DFT results

With DFT (PBEsol), we obtain for the point defect Si_Al[0] in a sheet of Al1 P1 S1 Si1 (supercell of 48 atoms) (remark: doubtful) an E_vac − EF of 4.36 eV.
With r2SCAN meta-GGA, we obtain for a (010)-oriented surface of Co1 Ge2 Zr2 (C2/m, #12) (5.9 Å thick) an E_vac − EF of 4.19 eV.
With optB88-vdW, we obtain for a (001)-oriented surface of strontium mononitride (C2/m, #12) (19.9 Å thick) an E_vac − EF of 1.86 eV.
With HSE06 hybrid DFT, we obtain for the (100) surface of ZrNbSn (I4/mmm) (8.0 Å film) an E_vac − EF of 4.13 eV.
With r2SCAN meta-GGA, we obtain for a (100)-oriented surface of Ag2 Al1 Au5 (Pbam, #55) (8.4 Å thick) an E_vac − EF of 4.62 eV.
Calculations on a slab model of the (10-10) surface of Au5 Ta1 (thickness ≈ 13 Å, indexed as {11-20} in the underlying hexagonal cell) with HSE06 hybrid DFT yield an E_vac − EF of 5.23 eV.
Calculations on a slab model of the (110) surface of Cr1 Nb1 Ru1 Ta1 (thickness ~11 Å, Mn replacing the outermost Cr atoms) with SG4 yield an E_vac − EF of 4.50 eV.
Calculations on a (110)-oriented surface of Heusler MnRh2Al (4.2 Å thick) with HISS yield an E_vac − EF of 4.58 eV.
Calculations on a (110)-oriented surface of rock-salt indium monoarsenide (12.0 Å thick) with rMGGAC (remark: doubtful: the run may have ended in a false, metastable or unconverged electronic or spin state) yield an E_vac − EF of 4.78 eV. Measurements on InAs (F-43m) find a work function of 4.9 eV (single crystal, (110) face, cleaved facet).
Calculations on a (010) film of HfCo6Zn5 (about 12 Å thick ({110} on the underlying cubic axes)) with DFT (PBEsol) yield an E_vac − EF of 4.77 eV.
With optB88-vdW, we obtain for a slab model of the (001) surface of Ag1 Mg6 Pt5 (~14 Å slab cut parallel to {101} of the tetragonal parent structure, with In occupying the outermost Mg sites) an E_vac − EF of 4.63 eV.
With r2SCAN+SOC, we obtain for the (100) surface of BaAg2Ge2 (I4/mmm) (4.6 Å film) an E_vac − EF of 3.34 eV.
With r2SCAN meta-GGA, we obtain for a (110)-oriented surface of Sc4 Se1 Te4 (C2/m, #12) (15.1 Å thick) an E_vac − EF of 3.70 eV.
With r2SCAN+D3(BJ)-ATM, we obtain for a (100)-oriented surface of dititanium carbide (Pnma, #62) (5.0 Å thick) an E_vac − EF of 2.82 eV.
Calculations on a (110)-oriented surface of Al1 Cu2 Pt1 (F-43m, #216) (6.3 Å thick) with DFT (PBEsol) yield an E_vac − EF of 4.96 eV.
With DFT-LDA, we obtain for a (110)-oriented surface of Fe1 Nb1 Ru2 (P4/mmm, #123) (6.6 Å thick) an E_vac − EF of 4.93 eV.
With HSE06 hybrid DFT, we obtain for a (11-20)-oriented surface of Ag1 Bi2 Pt1 (P-3m1, #164) (8.9 Å thick) an E_vac − EF of 4.37 eV.
Calculations on a (001)-oriented surface of Al2 C1 Ta3 (P4_132, #213) (8.8 Å thick) with DFT (PBEsol) yield an E_vac − EF of 4.14 eV.
Calculations on a (100)-oriented surface of Pt1 Sn2 (P2_1/c, #14) (12.1 Å thick) with r2SCAN+SOC yield an E_vac − EF of 4.34 eV.
With HSE06 hybrid DFT, we obtain for a slab model of the (10-10) surface of As1 Pd1 Rh1 (approximately 11 Å thick, indexed in the ordered unit cell, with Cu on the outermost Pd sites) an E_vac − EF of 4.54 eV.
With r2SCAN+SOC, we obtain for a (110)-oriented surface of Ag1 Au1 In1 (I4mm, #107) (10.1 Å thick) an E_vac − EF of 4.48 eV.
With HSE06 hybrid DFT, we obtain for a slab model of the (010) surface of Al1 Cu1 (approximately 8 Å thick, indexed in the ordered unit cell, with Sn on the outermost Al sites) (remark: doubtful) an E_vac − EF of 4.09 eV.
With DFT (PBEsol), we obtain for the (100) surface of SrNi2P2 (I4/mmm) (7.8 Å film) an E_vac − EF of 3.78 eV.
With BEEF-vdW, we obtain for a (11-20)-oriented surface of C1 In1 Ti1 V1 (P6_3mc, #186) (7.6 Å thick) an E_vac − EF of 3.90 eV.